Calculated properties

crystal & space group & functional & density of states within about 0.2 eV of the Fermi energy [states/eV per atom] \\
\hline
tetragonal WTiNa₂O₆ & P4/mmm & WC & 0.071 \\